[ωB97M-V//ωB97X-D3(BJ)] the gas-phase dissociation Pt(NH2)(acac)⁺ → Pt(acac)⁺ + NH2, acac: acetylacetonato (remark: not checked against measurements): dissociation energy at 0 K = 3.01 eV
[ωB97M-V//ωB97X-D3(BJ)] gas-phase dissociation WF6(thf)⁻ (in loosely held pieces) → WF6⁻ + THF, thf: tetrahydrofuran (remark: not checked against measurements): dissociation energy at 0 K = 0.31 eV
[ωB97M-V//ωB97X-D3(BJ)] gas-phase dissociation PH2(hmds)⁺ → PH(hmds) + H⁺, hmds: bis(trimethylsilyl)amido (remark: not checked against measurements): dissociation energy at 0 K = 9.08 eV
[ωB97M-V//ωB97X-D3(BJ)] the gas-phase dissociation Co(CF3)(CO)4⁺ → Co(CF3)(CO)3 + CO⁺ (remark: not checked against measurements; the double hybrid and the other functionals disagree; a ground state's spin is unsure): dissociation energy at 0 K = 7.50 eV
[ωB97M-V//ωB97X-D3(BJ)] the gas-phase dissociation SbH2(OtBu)⁻ → SbH(OtBu)⁻ + H (remark: not checked against measurements): dissociation energy at 0 K = 1.52 eV
[ωB97M-V//ωB97X-D3(BJ)] the gas-phase dissociation TiF(NMe2)⁺ → TiF + NMe2⁺ (rearranged) (remark: not checked against measurements): dissociation energy at 0 K = 2.70 eV
[ωB97M-V//ωB97X-D3(BJ)] gas-phase dissociation W(C2Me2)(CO)5⁺ → W(C2Me2)(CO)4 + CO⁺, C2Me2: 2-butyne (remark: not checked against measurements): dissociation energy at 0 K = 8.00 eV
[ωB97M-V//ωB97X-D3(BJ)] gas-phase dissociation HfF4(PMe3)⁻ → HfF3(PMe3)⁻ (as loosely held pieces) + F (remark: not checked against measurements; the ion is at best metastable; a dipole-bound anion wouldn't show in this basis): dissociation energy at 0 K = 6.14 eV
[ωB97M-V//ωB97X-D3(BJ)] gas-phase dissociation MgCp(vinyl)⁺ → MgCp⁺ + C2H3 (remark: not checked against measurements): dissociation energy at 0 K = 1.41 eV
[ωB97M-V//ωB97X-D3(BJ)] gas-phase dissociation Nb(O)H(OiPr)2⁺ (rearranged) → NbH(OiPr)2 + O⁺ (remark: not checked against measurements): dissociation energy at 0 K = 14.29 eV
[ωB97M-V//ωB97X-D3(BJ)] gas-phase dissociation NbF4(OiPr)⁺ → NbF4 + OiPr⁺ (rearranged) (remark: not checked against measurements; the ion is at best metastable): dissociation energy at 0 K = -0.63 eV
[ωB97M-V//ωB97X-D3(BJ)] gas-phase dissociation Se(OH)(OtBu)⁻ → Se(OH)⁻ + OtBu (remark: not checked against measurements): dissociation energy at 0 K = 1.45 eV
[ωB97M-V//ωB97X-D3(BJ)] gas-phase dissociation Nb(O)H(OiPr)2⁻ → NbH(OiPr)2 + O⁻ (remark: not checked against measurements): dissociation energy at 0 K = 6.62 eV
[ωB97M-V//ωB97X-D3(BJ)] the gas-phase dissociation TeH(NEt2)⁺ → TeH + NEt2⁺ (rearranged) (remark: not checked against measurements; the ion is at best metastable): dissociation energy at 0 K = -0.64 eV
[ωB97M-V//ωB97X-D3(BJ)] gas-phase dissociation Si(GeH3)(NMe2)3⁺ → Si(GeH3)(NMe2)2⁺ + NMe2 (remark: not checked against measurements): dissociation energy at 0 K = 1.85 eV
[ωB97M-V//ωB97X-D3(BJ)] gas-phase dissociation AlMe2(PH3)⁻ (in loosely held pieces) → AlMe(PH3)⁻ + CH3 (remark: not checked against measurements): dissociation energy at 0 K = 2.82 eV
[ωB97M-V//ωB97X-D3(BJ)] the gas-phase dissociation Sc(OEt)3⁺ → Sc(OEt)2 + OEt⁺ (rearranged) (remark: not checked against measurements): dissociation energy at 0 K = 2.40 eV
[ωB97M-V//ωB97X-D3(BJ)] gas-phase dissociation CrO2(OH)(OtBu)⁺ → CrO(OH)(OtBu)⁺ + O (remark: not checked against measurements; the double hybrid and the other functionals disagree; the ion is at best metastable): dissociation energy at 0 K = 2.88 eV
[ωB97M-V//ωB97X-D3(BJ)] gas-phase dissociation Nb(iPr)Cl4⁺ → NbCl4 + iPr⁺ (remark: not checked against measurements): dissociation energy at 0 K = 0.13 eV
[ωB97M-V//ωB97X-D3(BJ)] the gas-phase dissociation MoCl2(NCMe)2⁻ (rearranged) → MoCl2(NCMe)⁻ + MeCN, NCMe: acetonitrile (remark: not checked against measurements; the ion may have a lower form; a ground state's spin is unsure): dissociation energy at 0 K = 0.63 eV
[ωB97M-V//ωB97X-D3(BJ)] gas-phase dissociation SbH2(OtBu)⁻ → SbH2 + OtBu⁻ (remark: not checked against measurements): dissociation energy at 0 K = 1.01 eV
[ωB97M-V//ωB97X-D3(BJ)] the gas-phase dissociation LaH(OEt)2⁺ (rearranged) → La(OEt)2⁺ + H (remark: not checked against measurements): dissociation energy at 0 K = 0.71 eV
[ωB97M-V//ωB97X-D3(BJ)] gas-phase dissociation SbCl2(NHtBu)⁻ → SbCl2⁻ + NHtBu (remark: not checked against measurements; a ground state's spin is unsure): dissociation energy at 0 K = 2.30 eV
[ωB97M-V//ωB97X-D3(BJ)] gas-phase dissociation SbCl2(NMe2)⁺ → SbCl2 + NMe2⁺ (rearranged) (remark: not checked against measurements): dissociation energy at 0 K = 0.00 eV
[ωB97M-V//ωB97X-D3(BJ)] gas-phase dissociation Ti(NEt2)4⁺ → Ti(NEt2)3 + NEt2⁺ (rearranged) (remark: not checked against measurements): dissociation energy at 0 K = 1.65 eV
[ωB97M-V//ωB97X-D3(BJ)] gas-phase dissociation YCl3(thf)⁻ → YCl2(thf)⁻ (as loosely held pieces) + Cl, thf: tetrahydrofuran (remark: not checked against measurements): dissociation energy at 0 K = 5.44 eV
[ωB97M-V//ωB97X-D3(BJ)] the gas-phase dissociation Co(CO)(NO)(thf)⁻ (in loosely held pieces) → Co(CO)(thf)⁻ (as loosely held pieces) + NO, thf: tetrahydrofuran (remark: not checked against measurements; the double hybrid and the other functionals disagree; spin-contaminated): dissociation energy at 0 K = 2.82 eV
[ωB97M-V//ωB97X-D3(BJ)] gas-phase dissociation Mn(OH)(acac)⁺ → Mn(OH) + acac⁺ (rearranged), acac: acetylacetonato (remark: not checked against measurements): dissociation energy at 0 K = 5.15 eV